DFT results

N-substituted Si$_{3}$Ge (P-4m2, 12.5% of the Ge sublattice, dopant concentration 1.5×10²¹ cm⁻³), ordered alloy, periodic array of neutral dopants, at the undoped r2SCAN lattice, site symmetry m, no spin-orbit coupling by TASK on r²SCAN geometries (remark: not checked against measurements; another form is close in energy, and other methods may prefer it) → shift on doping of the fourth-lowest level into which the conduction band edge splits (majority spin) 0.873 eV, spectral weight of the fourth-lowest level into which the conduction band edge splits (majority spin) 15 %
3.0×10²¹ cm⁻³ As-doped SiC (polytype 4H, P63mc, C-site dopant fraction 6.25%), charge-neutral periodic doping, hexagonal site bonded to 4 silicon atoms, cell fixed to the undoped r2SCAN lattice, dopant site symmetry 3m, no spin-orbit interaction by DFT-r2SCAN (remark: not checked against measurements; another form is close in energy, and other methods may prefer it; its carriers are neither clearly free nor bound; the conduction band edge is ill-defined) → shift on doping of the fourth-lowest level into which the conduction band edge splits 0.253 eV, spectral weight of the fourth-lowest level into which the conduction band edge splits 20 %
hexagonal 2H-MoSe$_{2}$ (P63/mmc) with Se sites 1.56% occupied by Br (5.0×10²⁰ dopants/cm³), bulk layered host at its undoped r2SCAN+rVV10 lattice constants, regularly spaced neutral dopants, without spin-orbit effects by TASK on r²SCAN+rVV10 geometries (remark: not checked against measurements; its carriers are neither clearly free nor bound; the conduction band edge is ill-defined) → shift on doping of the fourth-lowest level into which the conduction band edge splits (majority spin) 0.064 eV, spectral weight of the fourth-lowest level into which the conduction band edge splits (majority spin) 16 %
1.3×10²¹ cm⁻³ Te-doped SiC (polytype 4H, P63mc, C-site dopant fraction 2.78%), periodic array of neutral dopants, site beside 4 Si (hexagonal), at the undoped r2SCAN lattice, site symmetry m, no spin-orbit coupling by LAK on r²SCAN geometries (remark: not checked against measurements; another form is close in energy, and other methods may prefer it; the conduction band edge is ill-defined) → shift on doping of the fourth-lowest level into which the conduction band edge splits 0.816 eV, spectral weight of the fourth-lowest level into which the conduction band edge splits 7 %